Calculated properties

[PBEsol on r2SCAN geometries] Sn on Hf's site in amorphous Hf41Si11N48, mean over sites (remark: not checked against measurements; a learned potential made the glass; other atoms move most in some hops; some hops end in hardly any well; sites were chosen for an easy hop of the host's atom): barrier to hop into a neighbouring Hf vacancy = 0.67 eV
[LAK on r2SCAN geometries] amorphous indium gallium zinc oxide with an atomic ratio of In:Ga:Zn = 5:1:3, O atom (bonded to 1 Ga and 2 Zn; 2.57 Å from the defect) at an O vacancy holding two H (charge 0; as two H on metals; the missing O was bonded to 2 In and 2 Zn; nearest metals In at 2.1 Å, Zn at 2.3 Å, In at 2.4 Å, Zn at 2.6 Å and Zn at 3.7 Å) (remark: such values missed their lab check; a learned potential made the glass): quadrupole coupling C_Q of ¹⁷O = 4.90 MHz